Computed values

the gas-phase dissociation IrCp(CO)(PMe3)⁺ → IrCp(PMe3) + CO⁺ was studied in ωB97M-V//ωB97X-D3(BJ) (remark: not checked against measurements), where its dissociation energy at 0 K equals 10.94 eV.
the gas-phase dissociation WOF4(AsH3)⁺ → WOF4 + AsH3⁺ was studied in ωB97M-V//ωB97X-D3(BJ) (remark: not checked against measurements), where its dissociation energy at 0 K equals 0.37 eV.
the reaction XeF⁺(g) → Xe⁺(g) + F(g) was studied in ωB97M-V//ωB97X-D3(BJ) (remark: not checked against measurements), where its dissociation energy at 0 K equals 1.70 eV.
the unimolecular gas-phase decomposition of the rearranged SbH2Br monocation to SbH2⁺ + Br was studied in ωB97M-V//ωB97X-D3(BJ) (remark: not checked against measurements), where its dissociation energy at 0 K equals 2.14 eV.
the gas-phase dissociation WO(NMe2)⁻ → WO⁻ + NMe2 was studied in ωB97M-V//ωB97X-D3(BJ) (remark: not checked against measurements; a ground state's spin is unsure), where its dissociation energy at 0 K equals 3.68 eV.
Within ωB97M-V//ωB97X-D3(BJ), the gas-phase dissociation SH(NEtMe)⁺ → S(NEtMe)⁺ + H (remark: not checked against measurements) is found to have a dissociation energy at 0 K of 2.80 eV.
the reaction SnCl3(NH2)⁺(g) → SnCl3(g) + NH2⁺(g) was studied in ωB97M-V//ωB97X-D3(BJ) (remark: not checked against measurements), where its dissociation energy at 0 K equals 4.42 eV.
Within ωB97M-V//ωB97X-D3(BJ), the gas-phase dissociation Pt(MeCp)⁻ (rearranged) → Pt⁻ + MeCp (remark: not checked against measurements) is found to have a dissociation energy at 0 K of 2.04 eV.
Within ωB97M-V//ωB97X-D3(BJ), loss of a neutral Br atom from gaseous BiBr⁻ to give Bi⁻ (remark: not checked against measurements) is found to have a dissociation energy at 0 K of 3.24 eV.
gas-phase cleavage of the parent ion SiHBr2⁺ into the fragment ion SiHBr⁺ and atomic Br was studied in ωB97M-V//ωB97X-D3(BJ) (remark: not checked against measurements), where its dissociation energy at 0 K equals 3.93 eV.
the gas-phase dissociation Ru(MeCp)(dmpd)⁺ → Ru(MeCp)⁺ + dmpd (dmpd: 2,4-dimethylpentadienyl) was studied in ωB97M-V//ωB97X-D3(BJ) (remark: not checked against measurements), where its dissociation energy at 0 K equals 4.14 eV.
the gas-phase dissociation SnMe2Cl2⁻ → SnMe2Cl + Cl⁻ was studied in ωB97M-V//ωB97X-D3(BJ) (remark: not checked against measurements), where its dissociation energy at 0 K equals 1.61 eV.
the gas-phase dissociation Ru(acac)3⁺ → Ru(acac)2 + acac⁺ (rearranged) (acac: acetylacetonato) was studied in ωB97M-V//ωB97X-D3(BJ) (remark: not checked against measurements), where its dissociation energy at 0 K equals 4.78 eV.
the gas-phase dissociation FeCl3⁺ → FeCl2 + Cl⁺ was studied in ωB97M-V//ωB97X-D3(BJ) (remark: not checked against measurements; a ground state's spin is unsure; spin-contaminated), where its dissociation energy at 0 K equals 3.95 eV.
Within ωB97M-V//ωB97X-D3(BJ), the gas-phase dissociation MoO2Cl(OiPr)⁺ → MoO2(OiPr)⁺ + Cl (remark: not checked against measurements; the ion is at best metastable) is found to have a dissociation energy at 0 K of 2.50 eV.
the gas-phase dissociation AsH(tBu)⁺ (rearranged) → AsH + tBu⁺ was studied in ωB97M-V//ωB97X-D3(BJ) (remark: not checked against measurements), where its dissociation energy at 0 K equals 1.20 eV.
Within ωB97M-V//ωB97X-D3(BJ), the gas-phase dissociation SiH(NHMe)⁺ → Si(NHMe)⁺ + H (remark: not checked against measurements) is found to have a dissociation energy at 0 K of 1.43 eV.
Within ωB97M-V//ωB97X-D3(BJ), the gas-phase dissociation Zr(OtBu)⁺ → Zr + OtBu⁺ (rearranged) (remark: not checked against measurements; an atom's spin-orbit lowering may be too small) is found to have a dissociation energy at 0 K of 4.85 eV.
the gas-phase dissociation Si(NEt2)(OMe)3⁺ → Si(NEt2)(OMe)2 + OCH3⁺ (rearranged) was studied in ωB97M-V//ωB97X-D3(BJ) (remark: not checked against measurements), where its dissociation energy at 0 K equals 4.94 eV.
the gas-phase dissociation SnCl3(OMe)⁻ → SnCl2(OMe) + Cl⁻ was studied in ωB97M-V//ωB97X-D3(BJ) (remark: not checked against measurements), where its dissociation energy at 0 K equals 2.24 eV.
the gas-phase dissociation CuCp(OH)⁺ → Cu(OH) + Cp⁺ was studied in ωB97M-V//ωB97X-D3(BJ) (remark: not checked against measurements; the double hybrid and the other functionals disagree), where its dissociation energy at 0 K equals 2.14 eV.
the gas-phase dissociation SiMe(SH)⁻ → SiMe⁻ + SH was studied in ωB97M-V//ωB97X-D3(BJ) (remark: not checked against measurements), where its dissociation energy at 0 K equals 3.60 eV.
Within ωB97M-V//ωB97X-D3(BJ), the gas-phase dissociation Si(nBu)F2⁻ → SiF2⁻ + nBu (remark: not checked against measurements) is found to have a dissociation energy at 0 K of 3.03 eV.
the gas-phase dissociation GaMe2(NMe2)⁺ → GaMe(NMe2)⁺ + CH3 was studied in ωB97M-V//ωB97X-D3(BJ) (remark: not checked against measurements), where its dissociation energy at 0 K equals 1.96 eV.
loss of neutral OH from ZrO(OH)2⁻ to form ZrO(OH)⁻ in the gas phase was studied in ωB97M-V//ωB97X-D3(BJ) (remark: not checked against measurements), where its dissociation energy at 0 K equals 5.10 eV.
Within ωB97M-V//ωB97X-D3(BJ), the gas-phase dissociation MoCl(NMe2)⁺ → Mo(NMe2)⁺ + Cl (remark: not checked against measurements) is found to have a dissociation energy at 0 K of 3.82 eV.
Within ωB97M-V//ωB97X-D3(BJ), the gas-phase dissociation SbH2(iPr)⁺ → SbH(iPr) + H⁺ (remark: not checked against measurements) is found to have a dissociation energy at 0 K of 7.90 eV.
the gas-phase dissociation SiH2(OMe)⁻ → SiH(OMe) + H⁻ was studied in ωB97M-V//ωB97X-D3(BJ) (remark: not checked against measurements), where its dissociation energy at 0 K equals 2.79 eV.
the gas-phase dissociation TiCp(NMe2)⁻ → TiCp⁻ + NMe2 was studied in ωB97M-V//ωB97X-D3(BJ) (remark: not checked against measurements; a ground state's spin is unsure; more diffuse functions might bind the anion more), where its dissociation energy at 0 K equals 3.15 eV.
Within ωB97M-V//ωB97X-D3(BJ), the gas-phase dissociation SnMe(NH2)2⁺ → SnMe(NH2) + NH2⁺ (remark: not checked against measurements) is found to have a dissociation energy at 0 K of 6.43 eV.
the gas-phase dissociation AlH2I⁺ → AlH2⁺ + I was studied in ωB97M-V//ωB97X-D3(BJ) (remark: not checked against measurements), where its dissociation energy at 0 K equals 1.14 eV.
Within ωB97M-V//ωB97X-D3(BJ), the gas-phase dissociation YH2(NH2)⁺ (rearranged) → YH2⁺ + NH2 (remark: not checked against measurements) is found to have a dissociation energy at 0 K of 3.62 eV.